At the PBEsol level, a thin (100)-oriented layer of Pd7Ni5 (about 11 Å thick, with cobalt in place of the outermost nickel) shows a net magnetic moment μ of 0.6 μB per atom. At the rVV10 level, a sheet of WMoS2Se2 (C2/m) (1 layer) shows a formation energy from the elements of -0.6 eV/atom. According to PBE0@PBE, the (11-20) surface plane of CdZn2Se3 (No. 156) (thickness t = 6.1 Å) has a theoretical band gap Eg of 3.4 eV. At the optPBE-vdW level, Y2Au4ZnGa3 (C222) shows a density of states N(E) averaged over approximately EF ± 0.4 eV of 0.484 states/eV per atom. At the PBEsol level, the (1 0 0) surface plane of ZrCo2P2 (No. 139) (thickness t = 5.5 Å) shows an E_surf of 2.2 J/m^2. According to r2SCAN, As substituting for S (As_{S}) (site 1 of 3) in K2Sn2S5 (No. 15) (1 of 20 replaced) has an a-axis length of 11.19 Å, a b of 7.882 Å, a c lattice constant of 11.67 Å, a mean dopant-site bond length (CN = 2) of 2.645 Å and a volume change per atom of 1.029 %. According to r2SCAN, the (1 0 0) surface plane of CaAg4Zn2 (No. 139) (thickness t = 10.4 Å) has a work function of 4.0 eV. At the EAM (force field) level, FePtCuNi2 (No. 6) shows a polycrystalline shear wave velocity of 2.064 km s⁻¹ and a Debye characteristic temperature from elastic data of 303.0 K. At the HSE06 level, Cu4As (No. 87) shows a theoretical band gap Eg of 0.0 eV. According to PBEsol, the (1 1 0) surface plane of Ti2V2Mn (No. 139) (thickness t = 8.5 Å) has an E_surf of 2.5 J/m^2. At the r2SCAN level, the (10-10) surface plane of Na3Ba3AsSb2 (No. 189) (thickness t = 21.6 Å) shows an E_vac − E_CBM of 2.0 eV. According to PBEsol, VIrCoAl (F-43m) has a C12 of 201.3 GPa, a C44 of 138.8 GPa, a highest spin magnetic moment among all atomic sites of 1.312 μ_B, a Poisson's ratio νH in the Hill approximation of 0.327, a polycrystalline longitudinal sound velocity of 5.761 km s⁻¹ and a polycrystalline shear wave velocity of 2.924 km s⁻¹.